rev-vdW-DF2 gives surface-bound BC on silicon-terminated Mo3Si(110) a shortest bond from adsorbate B to surface Si of 2.00 Å, a shortest bond from adsorbate B to surface Mo of 2.35 Å, a shortest bond from adsorbate C to surface Si of 1.78 Å, a shortest bond from adsorbate C to surface Mo of 2.15 Å and a B-C bond length within the adsorbate of 1.44 Å.

rev-vdW-DF2 predicts that BN adsorbed on Si-terminated NbSi2(10-12) has a shortest bond from adsorbate B to surface Si of 2.12 Å, a shortest bond from adsorbate B to surface Nb of 2.40 Å, a shortest bond from adsorbate N to surface Si of 1.74 Å, a shortest bond from adsorbate N to surface Nb of 2.29 Å and a B-N bond length within the adsorbate of 1.41 Å.

rev-vdW-DF2 gives BC adsorbed on the Si-terminated (112) surface of tetragonal WSi2 a shortest bond from adsorbate B to surface Si of 1.92 Å, a shortest bond from adsorbate B to surface W of 2.29 Å, a shortest bond from adsorbate C to surface Si of 1.88 Å, a shortest bond from adsorbate C to surface W of 2.30 Å and a B-C bond length within the adsorbate of 1.48 Å.

r2SCAN+rVV10 gives BH3 on Si(100)-(2×1) with each dimer atom capped by a single H (coverage 0.85 per nm², intact) a shortest bond from adsorbate B to surface Si of 2.24 Å, a shortest bond from adsorbate B to surface H of 1.31 Å and a largest change in B-H bond length on adsorption of 0.031 Å.